DFT results

Within HSE06 ΔSCF on r2SCAN+rVV10 geometries, a C atom (in C6H15HfN2; bonded to 3 H and C; 2.5 Å above the adsorbate-free surface's top heavy atom) of the adsorbed product of the step O-Hf(NEtMe)3* → O-Hf(NEtMe)(NMeCHMe)* + HNEtMe (earlier: Hf(NEtMe)4 binds at O-H and loses NEtMe as HNEtMe) on α-cristobalite SiO2(101) with 4.9 single silanols per nm² (coverage 0.61 per nm²) (remark: not checked against measurements; the product may have lower forms) is found to have a shift in C 1s binding energy from that of C bonded to 3 H and another C in tetrakis(ethylmethylamino)hafnium vapour of -0.80 eV.